First-principles data

Hf2MoSi2 (100) surface (space group #127), 13.2 Å slab by r2SCAN => mean NN distance 2.549 Å, geometric slab thickness excluding atomic radii 11.96 Å, minimum nearest-neighbour distance 2.402 Å
Sc4Au2CuGa (11-20) surface (space group #166), 4.7 Å slab by r2SCAN => mean NN distance 2.698 Å, geometric slab thickness excluding atomic radii 2.664 Å, minimum nearest-neighbour distance 2.620 Å
RuCu (space group P-6m2), (11-20) surface, 3.9 Å film by r2SCAN => mean NN distance 2.428 Å, geometric slab thickness excluding atomic radii 2.439 Å, minimum nearest-neighbour distance 2.316 Å
YTaO4 (space group Pmn21), (100) surface, 5.3 Å film by HSE06 => mean NN distance 1.905 Å, geometric slab thickness excluding atomic radii 5.207 Å, minimum nearest-neighbour distance 1.757 Å
SrMg2PtSi (space group I4mm), (100) surface, 8.8 Å film by r2SCAN => mean NN distance 2.642 Å, geometric slab thickness excluding atomic radii 6.666 Å, minimum nearest-neighbour distance 2.312 Å
TiTaMoRh (space group F-43m), (110) surface, 4.4 Å film by r2SCAN => mean NN distance 2.563 Å, geometric slab thickness excluding atomic radii 2.082 Å, minimum nearest-neighbour distance 2.556 Å
V4Mo3 (0001) surface (space group #166), 18.6 Å slab by r2SCAN => mean NN distance 2.570 Å, geometric slab thickness excluding atomic radii 17.25 Å, minimum nearest-neighbour distance 2.402 Å
UIrSi3 (100) surface (space group #107), 4.1 Å slab by PBEsol => mean NN distance 2.502 Å, geometric slab thickness excluding atomic radii 2.576 Å, minimum nearest-neighbour distance 2.376 Å
ScIrCoGa (110) surface (space group #216), 6.4 Å slab by PBEsol => mean NN distance 2.521 Å, geometric slab thickness excluding atomic radii 4.605 Å, minimum nearest-neighbour distance 2.376 Å
Cs2RbMnO4 (space group Imm2), (100) surface, 6.3 Å film by HSE06 => mean NN distance 2.098 Å, geometric slab thickness excluding atomic radii 5.191 Å, minimum nearest-neighbour distance 1.649 Å
Fr2NbSeBr5 (100) surface (space group #107), 7.6 Å slab by HSE06 => mean NN distance 2.796 Å, geometric slab thickness excluding atomic radii 7.316 Å, minimum nearest-neighbour distance 2.301 Å
SbSeO (space group #5), 2D sheet, number of layers: 2 by rVV10 => mean NN distance 2.159 Å, thickness between the outermost atoms 6.288 Å, average interlayer spacing 4.376 Å
BaPtPdIn2 (100) surface (space group #129), 9.5 Å slab by r2SCAN => mean NN distance 2.780 Å, geometric slab thickness excluding atomic radii 7.855 Å, minimum nearest-neighbour distance 2.668 Å
YPdBC, film with its surfaces parallel to the (100) planes, thickness t ≈ 9 Å (ordered-cell indices), Rh substitution at the outermost Pd sites by PBEsol => mean NN distance 1.883 Å, thickness between the outermost atoms 7.487 Å, distance from a substituted site to the nearest host atom in the film 2.126 Å
Rb2LiRhBr6 (11-20) surface (space group #164), 7.3 Å slab by HSE06 => mean NN distance 2.678 Å, geometric slab thickness excluding atomic radii 6.838 Å, minimum nearest-neighbour distance 2.473 Å
YInGaN3, film with its surfaces parallel to the (100) planes, thickness t ≈ 11 Å (ordered-cell indices), Sb substitution at the outermost N sites by PBEsol => mean NN distance 2.166 Å, thickness between the outermost atoms 11.90 Å, distance from a substituted site to the nearest host atom in the film 2.671 Å